| Crystal | Symmetry | System | Theory | Remark | Result |
|---|---|---|---|---|---|
| an O vacancy with added F near the interface of amorphous SiO2 on amorphous InGaZnO4 (model 2) | - | 1.8 Å into the amorphous SiO2 from interface 2 | r²SCAN | one site in one model; not checked against measurements | Eb(F) at constant q = +1 (vs. free F atom, Eb > 0 means bound) 6.97 eV; F binding energy with EF at the valence band edge of a-InGaZnO4 (free-atom reference, positive = bound) 4.52 eV; dissociation energy for release of a free F atom, EF at midgap of a-InGaZnO4 5.27 eV; F binding energy with EF at the conduction band edge of a-InGaZnO4 (free-atom reference, positive = bound) 6.03 eV |
| amorphous 4:1:1 indium-gallium-zinc oxide | - | In atom (bonded to 6 O; 3.02 Å from the defect) at interstitial H (charge -1; as H on metal; nearest metals Zn at 1.7 Å, In at 2.3 Å, In at 2.4 Å, In at 2.5 Å and In at 3.0 Å) | r²SCAN | not checked against measurements; a learned potential made the glass; usually not the lowest form at this charge; includes a lasting rearrangement of the glass; without the cell's charged background, about 0.2 eV higher per unit of positive charge; with the core hole its sign may differ | initial-state ΔBE(In 1s) vs. the In mean in the defect-free film -0.32 eV; defect-induced initial-state shift in the In 1s binding energy of the same atom -0.06 eV |
| 4-layer stack of BN in Ab Bc Cb Bc stacking | - | anion positions in capital letters, lowest atomic plane first | optB86b-vdW | not checked against measurements | van der Waals gap between the facing atomic planes of layers 1 and 2 from the bottom 3.259 Å; van der Waals gap between the facing atomic planes of layers 2 and 3 from the bottom 3.264 Å; van der Waals gap between the facing atomic planes of layers 3 and 4 from the bottom 3.271 Å |
| bare Mo(110) | - | reaction MoO2Cl2 → MoO2Cl2* (between the inhibitors) at a full inhibitor layer of C6H6 (bound by C6H6 → C6H5* + ½ H2; 2.6 per nm²), 1.54 nm² cell, gas at 10 Pa | transition-state theory on r2SCAN+rVV10 | not checked against measurements; from a constrained structure, not a true saddle; the inhibitors move aside, over an unknown barrier; the product can fall back, so it assumes a further step that takes 1 s; the top may be a constrained point on the way into the layer; with estimated vibrations | base-10 logarithm of the per-site net rate in s⁻¹ at 250 °C, assuming no competing reactions 4.2; base-10 logarithm of the per-site net rate in s⁻¹ at 400 °C, assuming no competing reactions 1.5; base-10 logarithm of the per-site net rate in s⁻¹ at 550 °C, assuming no competing reactions -1.4 |
| bare MgO (100) substrate | - | surface Mg atom (bonded to 5 O; 2.2 Å below the adsorbate-free surface's top heavy atom) beside intact adsorbed ZrCp(NMe2)3, coverage 0.71 × 10¹⁴ cm⁻² | r2SCAN on r2SCAN+rVV10 geometries | a bond of the surface opens | ground-state Bader charge of Mg 1.66 e; Bader charge of Mg with the core hole (hole charge included) 2.25 e |
| the second intermediate in the aqueous cleavage of the Si-Ge bond of Si(OH)3-GeH3 (a cluster model of SiGe) by HF2⁻ | - | 3 further explicit waters, etchant at 1 mol/L, associative path; at this point: with the bond broken and a new group on the center | B3LYP-D4/C-PCM | - | Si–Ge distance to the leaving group 4.419 Å; interatomic distance between Si and F in the new bond 1.608 Å; ∠(new ligand–central atom–leaving group) 111 deg |
| the gas-phase ion-pair formation e⁻ + TiF2(NH3) → TiF(NH3)⁺ + F⁻ + e⁻ | - | - | PBE0-D3(BJ)//ωB97X-D3(BJ) | not checked against measurements | 0 K thermochemical threshold energy 9.13 eV |
| F2 adsorbed on the clean Si-Co-Si-terminated CoSi2(111) surface | - | coverage 0.91 per nm², reacted: split into 2 × F (on Si), 1 F-F bond opened | vdW-DF2 | not checked against measurements | reactive adsorption energy E_ads vs. gas-phase adsorbate (more negative = stronger binding) -7.46 eV |
| monoclinic ZrO2 | - | pair made of Si replacing Zr and N replacing O (Si_Zr–N_O), q = +3, 3-coordinate O site, point group C1 | RPBE at r2SCAN's lattice | - | interatomic distance d_N–O from the defect N, averaged over 2 adjacent O atoms 1.439 Å; interatomic distance d_Si–O from the defect Si, averaged over 3 adjacent O atoms 1.754 Å |
| amorphous 2:1:2 indium-gallium-zinc oxide | - | O atom (of a hydroxyl; neighbours Ga at 1.96 Å (which has 5 O), In at 2.25 Å (6 O), In at 2.43 Å (5 O); H at 0.991 Å; 0.99 Å from the defect) at interstitial H (charge -1; as a hydroxyl; nearest metals Ga at 2.3 Å, In at 2.4 Å, In at 2.6 Å, Zn at 2.7 Å and In at 2.9 Å) | r²SCAN | such values missed their lab check; a learned potential made the glass; metals trap two of the electrons, and in HSE06 such forms are almost never as stable as charge +1 | ¹⁷O C_Q -4.84 MHz; electric field gradient asymmetry parameter 0.73 |
| otherwise hydrogen-covered (0001) face of 4H-SiC with bilayer steps | - | reaction F* + H* → HF(g) (recombinative desorption) at two neighbouring atoms of a step's edge (C-F and C-H), 2.62 nm² supercell | RPBE//r2SCAN+rVV10 | not checked against measurements; other bonds change too; the surface rearranged as it relaxed | reaction energy ΔEr to the isolated products 2.24 eV |
| In1 N1 | P6_3mc | Te solute atom at an N lattice site near the I1 SF on (0001), charge state +1 | PBEsol on r2SCAN geometries | not checked against measurements | dopant segregation energy at the site closest to the fault plane, taken from the side of the polar fault with the lower dopant energy, negative values meaning segregation is favored -0.016 eV; dopant segregation energy at the most favorable site near the fault, taken from the side of the polar fault with the lower dopant energy, negative values meaning segregation is favored -0.046 eV |
| cuprite Cu2O | - | In replacing Cu (In_Cu) | r2SCAN with HSE06 band edges | a further charge may be stable | lowest stable defect charge state 0.00 e |
| the aqueous oxidation of the Si-H bond of SiH(SiH3)2-H (a cluster model of silicon) by H2O2 with NH3 | - | 3 further explicit waters, etchant at 1 mol/L, its parts already together, multistep oxidation | ωB97M-V/SMD//B3LYP-D4 | this method missed its lab check | ΔEel(separated reactants → reactant complex) -25.6 kJ mol⁻¹; TS1 electronic energy relative to the free reactants (Si-O bond forms) 2.6 kJ mol⁻¹; ΔEel(separated reactants → intermediate adduct) -7.9 kJ mol⁻¹; electronic energy of the second transition state relative to the separated reactants (H-O forms, Si-H breaks and O-O breaks) 57.0 kJ/mol; electronic energy of the post-reaction complex with respect to the separated reactants -443.4 kJ mol⁻¹ |
| zinc-blende InP | F-43m | interstitial H, charge +1, no free-carrier scattering | HSE06 (partly with r2SCAN force constants) + T-matrix and Boltzmann transport | the same calculation in r2SCAN missed its lab check on dopants that give free carriers; the defect's scattering is probably a little low; rough, as an atom is too loosely held to be harmonic | defect density required to reduce the lattice thermal conductivity by 10% at room temperature 1e+18 cm^-3; defect density required to reduce the lattice thermal conductivity by 50% at room temperature 2.6e+19 cm^-3 |
| gas-phase reaction [BeH2]2 → 2 BeH2 | - | - | a collision-limit estimate on r2SCAN-D4//PBE0-D3(BJ) | not checked against measurements | log10 of the upper limit to the high-pressure-limit rate constant (s⁻¹) at 200 °C 0.2; log10 of the upper limit to the high-pressure-limit rate constant (s⁻¹) at 300 °C 3.0; log10 of the upper limit to the high-pressure-limit rate constant (s⁻¹) at 400 °C 5.0 |
| InGaZnO4 | P2/m | Rh on Ga's site, Ga and Zn ordered in rows, charge +1, spin 1/2, about Cs symmetry, nucleus: Ga with 5 O at 1.85 to 2.19 Å, 3.4 Å from the atom with the most spin, mean of 2 alike | HSE06 | the isotropic part lacks core polarization | ⁶⁹Ga isotropic hyperfine coupling 64.4 MHz; ⁶⁹Ga anisotropic hyperfine parameter b (A∥ = a + 2b) 5.89 MHz |
| gas-phase ligand exchange Si(CH3)3(N(CH3)2) + SiH2Cl2 → SiCl(CH3)3 + SiH2ClN(CH3)2 | - | - | CCSD(T)//ωB97X-D3(BJ) | not checked against measurements | enthalpy change of the reaction at 298 K -34.2 kJ mol⁻¹ |
| short-circuited TiC(001)/KNbO3(001)/TiC(001) heterostructure with KNbO3 in the tetragonal P4mm phase | - | 16 cation planes thick, ending in NbO2 below and KO above, rock-salt TiC strained to fit the film, abrupt single-domain model, polarized toward the top interface | LDA on r2SCAN+rVV10 geometries | the same calculation in HSE06 missed its lab check; the electrode is strained by up to 8.1%; sensitive to the k-mesh; carriers spilled into the film in r2SCAN+rVV10, so barriers and fields reflect a pinned band edge, not the interface | electron barrier height for polarization directed away from the interface 0.01 eV; electron Schottky barrier height with polarization pointing toward the interface -0.52 eV; p-type Schottky barrier with polarisation pointing away from the interface 1.50 eV; hole barrier Φh at the interface with positive bound polarization charge 2.04 eV |
| the aqueous equilibrium C3H8NO2S⁺ ⇌ C3H7NO2S + H⁺ | - | ligand, in any protonation state: L-cysteinate | DLPNO-CCSD(T)/CBS//B3LYP-D4 plus ωB97M-V/SMD solvation with no outer waters and a literature proton hydration energy | the same calculation in ωB97M-V/SMD missed its lab check; the method's mean absolute error on like measurements is 3.2 log units | acid ionization constant (pK_a) at 25 °C 1.5 |
| bare Ru(0001) | - | reaction [C4H7O]* + Ru(dmbd)(CO)3 → [C4H7O]Ru(dmbd)(CO)2* + CO (Ru(dmbd)(CO)3 = tricarbonyl(2,3-dimethylbutadiene)ruthenium) at a full inhibitor layer of butanal (bound by butanal → C4H7O* + ½ H2; 3.8 per nm²), less one molecule per cell,, 1.57 nm² cell, gas at 10 Pa | transition-state theory on optB88-vdW//r2SCAN+rVV10 | not checked against measurements; a spectator ligand has slipped on or left its metal; with estimated vibrations | base-10 logarithm of the per-site net rate in s⁻¹ at 150 °C, assuming no competing reactions -4.3; base-10 logarithm of the per-site net rate in s⁻¹ at 250 °C, assuming no competing reactions -4.0; base-10 logarithm of the per-site net rate in s⁻¹ at 350 °C, assuming no competing reactions -3.8 |
| gas-phase DEA channel SnF4(thf) + e⁻ → F⁻ + SnF3(thf) | - | thf: tetrahydrofuran | r2SCAN-D4//ωB97X-D3(BJ) | not checked against measurements | 0 K thermochemical threshold energy 1.48 eV |
| Al3 Pd2 | P-3m1 | Pd interstitial (Pd_i) | r2SCAN + transition-state theory with r2SCAN vibrations | this method missed its lab check on diffusion in compounds; a lower path may exist | lg D of the migrating defect in the [001] direction (c axis), D in cm² s⁻¹, 300 °C -40.0 |
| trivalent silicon center (three Si-Si back bonds) plus added fluorine near the (001) Si/Al2O3 boundary | - | depth 0.6 Å in the Si, lower (001) face against Al2O3, interface 2 | HSE06 | one site in one model; the site was built around H, so may be tight; a lower structure may be missing; not checked against measurements | Eb(F) at constant q = 0 (vs. free F atom, Eb > 0 means bound) 5.77 eV; binding energy referenced to a single F atom in vacuum (p-type limit with EF at the Si VBM, positive for exothermic binding) 5.75 eV; binding energy relative to an isolated F atom with the Fermi level at Si midgap (positive = bound) 5.77 eV; dissociation energy to release a free F atom with the Fermi level at the CBM of Si (positive if bound) 5.40 eV |